DFT results

We ran r²SCAN on YCo2B2C (I4/mmm, tetragonal) and found that its E_form is -0.42 eV per atom.
We ran r²SCAN on MgAu3 (I4/mmm) and found that its E_form is -0.40 eV per atom.
When Ag2BeCl4 (Fd-3m) is calculated with r²SCAN+rVV10, the E_form is -1.07 eV per atom.
When CsPt5GaP2 (P4/mmm, tetragonal) is calculated with r²SCAN+rVV10, the E_form is -0.64 eV per atom.
When Sr4Cu13 (R-3m, rhombohedral) is calculated with GGA-PBE, the E_form is -0.01 eV per atom.
We ran r²SCAN on Sm6Cu16Al7 (Fm-3m, cubic) and found that its E_form is -0.36 eV per atom.
We ran r²SCAN on Th3Pt4Cu4 (Immm, orthorhombic) and found that its E_form is -0.79 eV per atom.
We ran r²SCAN+rVV10 on RhF3 (R-3c) and found that its E_form is -1.83 eV per atom. When it is measured, the formation enthalpy is -143.6 kcal/mol (298 K).
When LiLaGe (Pnma) is calculated with r²SCAN, the E_form is -0.78 eV per atom.
We ran r²SCAN on NiAs-type MgTe (P63/mmc) and found that its E_form is -1.00 eV per atom. In experiments on MgTe (wurtzite (B4), P63mc), the formation enthalpy is -208 kJ/mol (298 K).
We ran r²SCAN on AgNiF4 (Cmmm, orthorhombic) and found that its E_form is -1.75 eV per atom.
When K2Zn2BeO4 (Cc, monoclinic) is calculated with r²SCAN, the E_form is -1.85 eV per atom.